Simulation summary

| formula | case | method | remark | result |
|---|---|---|---|---|
| β-Ga₂O₃(010) (clean surface) | etch step *Ga + *OH + HCl(g) → *Ga-Cl + H2O(g) (HCl turning OH into H2O; once the site has reacted with 1 HCl), lateral cell size: 1.37 nm² | r2SCAN+rVV10 | the surface is metastable, as it has a lower form | Ga-Cl distance at the transition state (a bond that the reaction forms) 2.54 Å; O-H distance at the transition state (a bond that the reaction forms) 1.45 Å; scissile Cl–H bond length in the transition structure 1.40 Å; O···Ga distance in the TS, shorter of the two bonds that break 1.94 Å; transition-state O-Ga bond length, longer of the two bonds broken 2.20 Å; lower limit for the imaginary reaction-coordinate frequency of the activated complex 233 1/cm |
| bare GaAs(110) | etch step *GaCl2 + Cl2(g) → *GaCl2-Cl + Cl (on 1 As), where Cl is shared with Ga (Cl2 splitting its Cl-Cl bond; once the site has reacted with 2 Cl2), 1.35 nm² cell | r2SCAN+rVV10 | the molecule first splits at other atoms; the saddle covers only a later part of the step | Ga-Cl distance at the transition state (a bond that the reaction forms) 2.87 Å; TS bond distance of the Cl–Cl bond cleaved in the reaction 3.64 Å |